First-principles data

When LaSi (Pnma) is measured, the formation enthalpy is -130 kJ/mol (298 K). LaSi (Cmcm) was studied in optB88-vdW (remark: doubtful: it includes the strain energy of another functional's geometry), where its formation energy per atom equals -0.72 eV per atom.
Within GGA-PBEsol, Ti3Co3SnSi2 (P-62m) is found to have a formation energy per atom of -0.67 eV per atom.
Au2In (P63/mmc) was studied in r²SCAN, where its formation energy per atom equals -0.12 eV per atom.
K2As4S7 (C2/c) was studied in PET-OMAD-S (machine-learned potential), where its formation energy per atom equals -0.47 eV per atom.
In the lab, TiZrO4 (Pbcn) shows a formation enthalpy of -2024.1 kJ/mol (298 K). Within MACE-MPA-0+D3(BJ) (machine-learned potential), TiZrO4 (R-3m) is found to have a formation energy per atom of -3.24 eV per atom.
Experiment gives TaN (phase not stated) a formation enthalpy of -58.2 kcal/mol, or -1.26 eV/atom (298 K). zinc-blende TaN was studied in SevenNet-l3i5 (machine-learned potential), where its formation energy per atom equals -0.72 eV per atom.
Within GGA-PBE, W2MoSi6 (Fmmm) is found to have a formation energy per atom of -0.39 eV per atom.
RbCs4Cl3Br2 (P4/mmm) was studied in GGA-PBEsol, where its formation energy per atom equals -2.19 eV per atom.
Within LDA, Zn5STe4 (I4/mmm) (remark: doubtful: it includes the strain energy of another functional's geometry) is found to have a formation energy per atom of -0.16 eV per atom.
Ti3Nb3C4 (P3m1) was studied in r²SCAN, where its formation energy per atom equals -0.66 eV per atom.
WMoS3Se (P3m1) was studied in PBE+D3(BJ), where its formation energy per atom equals -0.90 eV per atom.
Within PBE+D3, In3GaS4 (Cm) (remark: doubtful: it includes the strain energy of another functional's geometry) is found to have a formation energy per atom of -0.64 eV per atom.